Crystal; Space group; Functional; Remark; Bulk modulus B [GPa]
ZrTa₂MoSi₈; C222; PET-OMAD-S (machine-learned potential); -; 166
TiNb₂N₃; C2/m; PBE; -; 296
TaSiC₂; P6₃mc; SevenNet-0 (machine-learned potential); doubtful: it relaxed to a cell whose proportions differ from the given one's by over 8%; 187
Ga5NSb4; I-4; PET-MAD-S 1.6 (machine-learned potential); -; 59